First-principles data

Compound, Symmetry, Case, Method, Remark, Result, experiment
MnAu₂Ga(110) surface, No. 225, 6.7 Å thin film, DFT-HSE06, -, computed band gap 0.00 eV, -
TiPdNi₄, No. 216, "substitutional iron on the palladium site, 1 in every 4 substituted", DFT-HSE06, doubtful, substitution energy E_sub -1.43 eV, -
TaNb₂Mn₃, No. 123, "neutral hydrogen interstitial defect, 24-atom host supercell", DFT-r2SCAN, -, D(E) averaged from about 0.4 eV below to about 0.4 eV above EF 0.349 states/eV per atom, -
TiAuAl, I4mm, -, PET-MAD-S 1.6 (machine-learned potential), -, "elastic stiffness coefficient c44 79.84 GPa; ν_VRH 0.315; speed of sound (longitudinal, polycrystalline) 4.530 km/s; vt (polycrystal) 2.354 km/s; θD^el 309.5 K", -
Ag₂SnS₂Se(100) surface, No. 36, 6.1 Å thin film, DFT-PBEsol, -, E_surf 0.20 J/m², -
Ba₂Pd₄Sn₃Bi, No. 21, -, DFT-r2SCAN, -, D(E) averaged from about 0.4 eV below to about 0.4 eV above EF 0.488 states/eV per atom, -
cubic BaZrO₃, -, "substitutional phosphorus on the oxygen site, x_P = 16.7%", WC, -, computed largest energy gap near the Fermi level 0.818 eV; computed gap between the highest occupied and lowest unoccupied levels 0.000 eV, "undoped BaZrO3 (cubic perovskite, Pm-3m): band gap 5.3 eV"
Ba2MgAg3Zn4, P-4m2, "neutral Zn interstitial, 30-atom cell", HSEsol, -, D(E) averaged from about 0.4 eV below to about 0.4 eV above EF 0.463 states/eV per atom, -